DFT results

SrPbCuO3 [C2/c, #15] by PBEsol -> formation energy from the elements -1.52 eV/atom
Sn3ZnO4 [Amm2, #38], two-dimensional structure, 3L by r2SCAN+D3(BJ) -> cleavage energy 0.46 J/m²
TaNb3C2 [Pmn21, #31], (100) slab, d_slab = 9.2 Å by HSE06 (remark: doubtful: it includes the strain energy of another functional's geometry) -> specific surface energy 3.51 J/m²
IrCu8 [I4/mmm, #139] by r²SCAN -> density of states within about 0.4 eV of the Fermi energy 0.471 states/eV per atom
Sc3SiTe2 [C2/m, #12], (010) slab, d_slab = 18.0 Å by HSE06 -> density of states within about 0.2 eV of the Fermi energy 0.349 states/eV per atom
rutile RuO2, (100) slab, d_slab = 11.2 Å by r²SCAN -> average distance from each atom to its closest neighbor 1.921 Å, slab thickness d between the centres of the outermost atoms 10.91 Å, min. internuclear distance 1.888 Å
Cd6S5Se [C222, #21] by PBEsol0 -> theoretical largest gap near E_F 2.578 eV, theoretical HOMO-LUMO energy gap ΔE_HL 2.578 eV
IrAu8 [I4/mmm, #139], (110) slab, d_slab = 12.2 Å by r²SCAN -> specific surface energy 1.08 J/m²
CaSc2Cu9 [C2/m], neutral Sc vacancy, 36-atom cell by HSEsol (remark: doubtful: the k-mesh, or the interpolation on it, may be too coarse) -> density of states within about 0.4 eV of the Fermi energy 0.432 states/eV per atom
PtPd3 [P-6m2, #187], (11-20) slab, d_slab = 8.2 Å by r2SCAN+D3(BJ)+SOC (remark: doubtful: it includes the strain energy of another functional's geometry) -> specific surface energy 2.38 J/m²
MnRhSi [Pnma, #62], substitutional Ni impurity at the Rh site (Ni_Rh), 12.5% Ni doping by HSE06 -> density of states within about 0.4 eV of the Fermi energy 0.227 states/eV per atom, spin polarisation in the vicinity of the Fermi level -15.25 %, M_tot per cell 30.52 Bohr magnetons, max. atomic spin moment m_s 3.965 Bohr magnetons
Ge2Si3 [I41, #80], neutral Si-site vacancy (V_Si) (next to 2 Ge and 2 Si), Ge-rich limit, 40-atom supercell by HSE06 (remark: doubtful: it includes the strain energy of another functional's geometry) -> E_f 3.80 eV